According to transition-state theory on r2SCAN+rVV10, Mo(CO)6 adsorbed on a full inhibitor layer of benzaldehyde (bound by benzaldehyde → C7H5O* + ½ H2; 2.0 per nm²) on W (110), bare (lateral cell area: 1.48 nm²) (remark: not checked against measurements; with estimated vibrations) has a molecular desorption activation energy from the local Arrhenius slope at 250 °C of 0.70 eV, a log10(A_des / s⁻¹) for molecular desorption at 250 °C of 19.5, a log10 of the rate constant for non-dissociative desorption in s⁻¹ at 150 °C of 11.1 and a log10 of the rate constant for non-dissociative desorption in s⁻¹ at 250 °C of 12.7. At the transition-state theory on r2SCAN+rVV10 level, dichlorobis(cyclopentadienyl)hafnium adsorbed on a full inhibitor layer of bis(dimethylamino)dimethylsilane (bound by SiMe2(NMe2)2 → SiC6H17N2* + ½ H2; 1.9 per nm²), less one molecule per cell, on Ru (0001), bare (lateral cell area: 1.57 nm²) (remark: not checked against measurements; with estimated vibrations) shows a molecular desorption activation energy from the local Arrhenius slope at 250 °C of 1.28 eV, a log10(A_des / s⁻¹) for molecular desorption at 250 °C of 19.2, a log10 of the rate constant for non-dissociative desorption in s⁻¹ at 150 °C of 3.9, a log10 of the rate constant for non-dissociative desorption in s⁻¹ at 250 °C of 6.9 and a log10 of the rate constant for non-dissociative desorption in s⁻¹ at 350 °C of 8.8. At the transition-state theory on ωB97M-V//r2SCAN+rVV10 level, trimethoxy(propyl)silane adsorbed on a-WO3 with 4.1 OH/nm² (W native oxide model) (lateral cell area: 1.46 nm²) (remark: not checked against measurements; one patch of a glass that a learned potential made) shows a molecular desorption activation energy from the local Arrhenius slope at 250 °C of 1.15 eV, a log10 of the rate constant for non-dissociative desorption in s⁻¹ at 150 °C of 6.2, a log10 of the rate constant for non-dissociative desorption in s⁻¹ at 250 °C of 8.8, a log10 of the rate constant for non-dissociative desorption in s⁻¹ at 350 °C of 10.6 and a log10 of the rate constant for non-dissociative desorption in s⁻¹ at 450 °C of 11.8. At the transition-state theory on HSE06-D3(BJ)//r2SCAN+rVV10 level, bis(ethylbenzene)molybdenum adsorbed on amorphous Al2O3 with 7.2 OH per nm² (2.22 nm² cell) (remark: not checked against measurements; one patch of a glass that a learned potential made; the slab has a lower form) shows a molecular desorption activation energy from the local Arrhenius slope at 250 °C of 1.15 eV, a log10 of the rate constant for non-dissociative desorption in s⁻¹ at 150 °C of 4.4, a log10 of the rate constant for non-dissociative desorption in s⁻¹ at 250 °C of 7.1, a log10 of the rate constant for non-dissociative desorption in s⁻¹ at 350 °C of 8.8 and a log10 of the rate constant for non-dissociative desorption in s⁻¹ at 450 °C of 10.1. According to transition-state theory on r2SCAN+rVV10, 1-hexene adsorbed on bare TiN(100) surface (lateral cell area: 1.16 nm²) (remark: not checked against measurements; crowded by its periodic images) has a molecular desorption activation energy from the local Arrhenius slope at 250 °C of 0.79 eV, a log10(A_des / s⁻¹) for molecular desorption at 250 °C of 17.6, a log10 of the rate constant for non-dissociative desorption in s⁻¹ at 150 °C of 8.2, a log10 of the rate constant for non-dissociative desorption in s⁻¹ at 250 °C of 10.0, a log10 of the rate constant for non-dissociative desorption in s⁻¹ at 350 °C of 11.2 and a log10 of the rate constant for non-dissociative desorption in s⁻¹ at 450 °C of 12.1. At the transition-state theory on ωB97M-V//r2SCAN+rVV10 level, B2H6 adsorbed on dried a-SiO2 with strained, exposed Si sites and 1.4 free OH/nm² (lateral cell area: 1.45 nm²) (remark: not checked against measurements; one patch of a glass that a learned potential made; the slab has a lower form) shows a molecular desorption activation energy from the local Arrhenius slope at 250 °C of 0.30 eV, a log10 of the rate constant for non-dissociative desorption in s⁻¹ at 150 °C of 10.7, a log10 of the rate constant for non-dissociative desorption in s⁻¹ at 250 °C of 11.4, a log10 of the rate constant for non-dissociative desorption in s⁻¹ at 350 °C of 11.9 and a log10 of the rate constant for non-dissociative desorption in s⁻¹ at 450 °C of 12.2. According to transition-state theory on optB88-vdW//r2SCAN+rVV10, Mo(CO)6 adsorbed on a full inhibitor layer of benzotriazole (bound by benzotriazole + NH2* → C6H4N3* + NH3; 3.4 per nm²) on a-Si3N4 with 4.3 NH2/nm² and 4.3 NH/nm² (lateral cell area: 1.16 nm²) (remark: not checked against measurements; one patch of a glass that a learned potential made; the slab has a lower form; with estimated vibrations) has a molecular desorption activation energy from the local Arrhenius slope at 250 °C of 0.69 eV, a log10 of the rate constant for non-dissociative desorption in s⁻¹ at 150 °C of 8.1, a log10 of the rate constant for non-dissociative desorption in s⁻¹ at 250 °C of 9.7 and a log10 of the rate constant for non-dissociative desorption in s⁻¹ at 350 °C of 10.8. According to transition-state theory on rev-vdW-DF2//r2SCAN+rVV10, MoCl5 adsorbed on a full inhibitor layer of acetylacetone (enol) (bound by Hacac → C5H7O2* + H*; 2.6 per nm²), less one molecule per cell, on bare TiSi2 (C54) (001) (lateral cell area: 1.57 nm²) (remark: not checked against measurements; the slab has a lower form; with estimated vibrations) has a molecular desorption activation energy from the local Arrhenius slope at 400 °C of 5.27 eV, a log10 of the rate constant for non-dissociative desorption in s⁻¹ at 250 °C of -31.4, a log10 of the rate constant for non-dissociative desorption in s⁻¹ at 400 °C of -20.1 and a log10 of the rate constant for non-dissociative desorption in s⁻¹ at 550 °C of -12.9. At the transition-state theory on rev-vdW-DF2//r2SCAN+rVV10 level, (cyclopentadienyl)tris(dimethylamido)hafnium adsorbed on a full inhibitor layer of acetylacetone (enol) (bound by Hacac → C5H7O2* + ½ H2; 2.7 per nm²), less one molecule per cell, on Cu (111), bare (lateral cell area: 1.48 nm²) (remark: not checked against measurements; with estimated vibrations) shows a molecular desorption activation energy from the local Arrhenius slope at 250 °C of 0.82 eV, a log10 of the rate constant for non-dissociative desorption in s⁻¹ at 150 °C of 9.3, a log10 of the rate constant for non-dissociative desorption in s⁻¹ at 250 °C of 11.2 and a log10 of the rate constant for non-dissociative desorption in s⁻¹ at 350 °C of 12.5. At the transition-state theory on rev-vdW-DF2//r2SCAN+rVV10 level, SnCl4 adsorbed on Si(100)-p(2×2) (bare surface, buckled dimers) (lateral cell area: 1.18 nm²) (remark: this method missed its lab check on desorption; a lower, reacted state exists) shows a molecular desorption activation energy from the local Arrhenius slope at 250 °C of 0.47 eV, a log10 of the rate constant for non-dissociative desorption in s⁻¹ at 150 °C of 9.9, a log10 of the rate constant for non-dissociative desorption in s⁻¹ at 250 °C of 11.0, a log10 of the rate constant for non-dissociative desorption in s⁻¹ at 350 °C of 11.7 and a log10 of the rate constant for non-dissociative desorption in s⁻¹ at 450 °C of 12.2. At the transition-state theory on r2SCAN+rVV10 level, RuO4 adsorbed on amorphous MoO3 with 4.1 OH per nm² (a model of molybdenum's native oxide) (1.46 nm² cell) (remark: not checked against measurements; one patch of a glass that a learned potential made) shows a molecular desorption activation energy from the local Arrhenius slope at 250 °C of 0.47 eV, a log10(A_des / s⁻¹) for molecular desorption at 250 °C of 15.6, a log10 of the rate constant for non-dissociative desorption in s⁻¹ at 150 °C of 9.9, a log10 of the rate constant for non-dissociative desorption in s⁻¹ at 250 °C of 11.0, a log10 of the rate constant for non-dissociative desorption in s⁻¹ at 350 °C of 11.8 and a log10 of the rate constant for non-dissociative desorption in s⁻¹ at 450 °C of 12.3. According to transition-state theory on ωB97M-V//r2SCAN+rVV10, dimethylbis(methylcyclopentadienyl)hafnium adsorbed on a full inhibitor layer of aniline (bound by aniline + OH* → C6H6N* + H2O; 4.2 per nm²), less one molecule per cell, on amorphous HfO2 surface bearing 6.7 OH groups per nm² (lateral cell area: 1.19 nm²) (remark: not checked against measurements; one patch of a glass that a learned potential made; with estimated vibrations) has a molecular desorption activation energy from the local Arrhenius slope at 250 °C of 0.87 eV, a log10 of the rate constant for non-dissociative desorption in s⁻¹ at 150 °C of 8.0, a log10 of the rate constant for non-dissociative desorption in s⁻¹ at 250 °C of 10.0 and a log10 of the rate constant for non-dissociative desorption in s⁻¹ at 350 °C of 11.3.